DFT results

H_i defect in amorphous In-Ga-Zn oxide, cation ratio In:Ga:Zn = 1:4:1, 174-atom sample no. 1
functional: HISS
remark: a learned potential made the glass; not checked against measurements
thermodynamic transition level (+1/-1) below EC (most favorable site per charge state, only hydride configurations at q = -1): 0.09 eV
Ec − E(+1/-1), lowest-energy site for each charge state: 0.09 eV

amorphous MoO3 with an OH density of 4.1 nm⁻², as a model of native Mo oxide, reaction O-H* + MoO2Cl2 → O-MoOCl2(OH)*, 1.46 nm² cell
functional: r²SCAN+rVV10
remark: not checked against measurements; one patch of a glass that a learned potential made
reaction energy from the separated reactants to the adsorbed products, with the surface annealed: -0.45 eV

monoclinic HfO2 [P21/c], Ru on Hf's site, charge 0, spin 1, about C1 symmetry, nucleus: O with 3 Hf at 2.15 to 2.28 Å and 1 Ru at 2.19 Å, 2.19 Å from the atom with the most spin
functional: hybrid DFT (HSE06)
isotropic hyperfine interaction with the oxygen-17 nucleus: -4.80 MHz
¹⁷O dipolar hyperfine coupling T (A∥ = a_iso + 2T): -2.03 MHz
oxygen-17 quadrupole coupling constant (QCC): -2.79 MHz
quadrupole asymmetry parameter: 0.26
net spin within the atom's Voronoi cell: 0.025 electrons
integrated s spin density inside the atomic PAW sphere: 0.001 electrons

nitrided SiO2 on the 4H-SiC{0001} faces, C atom (bonded to 4 Si at 1.87 to 1.91 Å; 4.9 Å from the defect's centre; 3.8 Å into the 4H-SiC from the interface at the Si face (0001) of 4H-SiC) at interstitial H (charge -1; 7.1 Å into the 4H-SiC from the interface at the C face (000-1) of 4H-SiC) in a stack
functional: r²SCAN ΔSCF on HSE06 geometries
remark: atoms' shifts narrowly missed their lab check; one small model of the interface
C 1s core-level shift relative to the mean binding energy inside defect-free 4H-SiC: -0.29 eV

bare Pt(111), MoO2Cl2 adsorbed on a full inhibitor layer of acetylacetone (enol) (bound by Hacac → C5H7O2* + ½ H2; 2.4 per nm²), 1.67 nm² cell
functional: rev-vdW-DF2//r²SCAN+rVV10
remark: not checked against measurements
adsorption energy for molecular (undissociated) adsorption, negative if favorable: -0.61 eV

gas-phase reaction Zn(acac)2 → Zn(acac) + acac, acac: acetylacetonato
functional: CCSD(T)//PBE0-D3(BJ)
remark: not checked against measurements
ΔH_diss(298 K) of the bond: 432.6 kJ/mol

dissociative electron capture by gaseous PtF6 to give PtF5⁻ and atomic fluorine
functional: B2GP-PLYP-D3(BJ)//ωB97X-D3(BJ)
remark: not checked against measurements
0 K thermochemical limit for the reaction: -3.51 eV

amorphous indium gallium zinc oxide with an atomic ratio of In:Ga:Zn = 5:1:3, O atom (bonded to 3 In and 1 Zn; 3.62 Å from the defect) at interstitial H (charge +1; as a hydroxyl; nearest metals Zn at 2.3 Å, Zn at 2.6 Å, In at 2.6 Å, In at 2.6 Å and Ga at 2.8 Å)
functional: HSE06 on r²SCAN geometries
remark: such values missed their lab check; a learned potential made the glass
¹⁷O quadrupolar coupling constant C_Q: -0.91 MHz